First-principles data

Calculations on interstitial O paired with Mn substituting for Cu in cubic Cu [Fm-3m, #225] (108-site supercell, 1.85 Å apart, sharing 3 host neighbours, O beside 3 Cu) with r2SCAN meta-GGA yield a d$_{min}$(O-Cu) of 1.85 angstrom.